{"compound": "cubic Pt (platinum)", "space_group": "Fm-3m", "system": "Nb substituting for Pt at the (111) coherent twin boundary", "method": "PBEsol on r2SCAN geometries", "remark": "not checked against measurements; the reference site may not be converged", "segregation energy at the site closest to the fault plane (negative = bound) [eV]": -0.052}
{"compound": "Sc in place of one Al atom 2.9 Å below the Al-terminated NiAl(100) surface", "method": "RPBE on rescaled rev-vdW-DF2 geometries", "remark": "the same calculation in rev-vdW-DF2 missed its lab check on pure metals", "ΔE_seg (this site minus the equivalent site at 5.7 Å depth) [eV]": -0.25}
{"compound": "cubic Ag (silver)", "space_group": "Fm-3m", "system": "Ti substituting for Ag at the (111) coherent twin boundary", "method": "r2SCAN", "remark": "not checked against measurements", "segregation energy at the site closest to the fault plane (negative = bound) [eV]": 0.054, "ΔE_seg (most favorable site near the fault, negative = segregation favored) [eV]": 0.003}
{"compound": "SiC", "space_group": "P63mc", "system": "O on C's site at the quadruple Shockley stacking fault (4,4) on (0001), 4H polytype, Zhdanov numbers counted towards the Si face, charge 0", "method": "HSE06 on r2SCAN geometries (VASP)", "remark": "not checked against measurements; a lower structure may be missing", "segregation energy at the site closest to the fault plane (relative to the bulk cubic site, negative if bound) [eV]": 0.155, "segregation energy E_seg from the bulk cubic (k) site to the most favourable site near the fault (negative for binding) [eV]": -0.167}
{"compound": "Ru in place of one Al atom in the top plane of the Al/Ru-terminated RuAl(110) surface", "method": "BEEF-vdW on rescaled rev-vdW-DF2 geometries", "remark": "the same calculation in rev-vdW-DF2 missed its lab check on pure metals; reference state: magnetic, but relaxed without spin", "ΔE_seg (this site minus the equivalent site at 4.2 Å depth) [eV]": -0.10}
{"compound": "hexagonal Ti (titanium)", "space_group": "P63/mmc", "system": "lithium on the titanium sublattice at the γ_us configuration for (10-10) slip by 1/3[-12-10]", "method": "RPBE on r2SCAN geometries", "remark": "not checked against measurements", "segregation energy at the site closest to the fault plane (negative = bound) [eV]": 0.072, "ΔE_seg (most favorable site near the fault, negative = segregation favored) [eV]": -0.164}
{"compound": "Sn substituting for one Si atom at a depth of 0.4 Å in Sc-terminated ScSi(010)", "system": "axis convention c < a < b", "method": "r2SCAN+rVV10 on rescaled rev-vdW-DF2 geometries", "remark": "the same calculation in rev-vdW-DF2 missed its lab check on pure metals; reference state: run without spin, though it may be magnetic", "ΔE_seg (this site minus the equivalent site at 5.4 Å depth) [eV]": -0.58}